monoclinic Pd₃NiGe₈ in C2 was studied in DFT-r2SCAN, where its mean Pd–neighbor distance (9 nearest neighbors) equals 2.641 Å.
Within DFT-r2SCAN, monoclinic Y₃PdPtCd₄ in Cm is found to have a mean Pd–neighbor distance (9 nearest neighbors) of 2.941 Å and a mean Pt–neighbor distance (9 nearest neighbors) of 2.945 Å.